Calculated properties

Formula; Symmetry; experimental value; Functional; Result
Sr2Pb3; P4/mbm; -; r2SCAN; magnetic moment per atom 0.00 μ_B/atom
Li2Mn3O7; No. 12; -; PBE+U; density 3.92 g cm⁻³
Fe3NiP4; No. 6; -; r2SCAN; "density 6.30 g cm⁻³; formation energy ΔEcp relative to the most competing phases 32 meV per atom; E_coh per atom 4.45 eV/atom; DOS at EF 0.26 per eV per atom"
Ba2O5Os; No. 123; -; r2SCAN; "highest magnetic moment on any atom 0.72 μB; saturation magnetic polarisation Js 0.00 T; min(E_non-FM) − EFM -115.1 meV per magnetic atom"
BrCl6Ga2Li; No. 9; -; r2SCAN+rVV10; mean atomic volume 28.6 Å3/atom
MnO; P21/c; MnO (rock-salt, Fm-3m): ordered moment = 4.7 μB (for Mn); r2SCAN+U; "highest magnetic moment on any atom 3.99 μB; saturation magnetic polarisation Js 0.00 T; min(E_non-FM) − EFM -125.6 meV per magnetic atom"
Eu(OCN)2; Fdd2; -; r2SCAN+rVV10; mean atomic volume 13.8 Å3/atom
Cu2MgSiTe4; No. 121; -; DD-r2SCANH with spin-orbit coupling; DD-r2SCANH minimum direct gap minus fundamental gap 0.11 eV